{"compound": "ZnO(0001) covered by ZrH", "method": "r2SCAN", "γ_int [J m⁻²]": -4.07}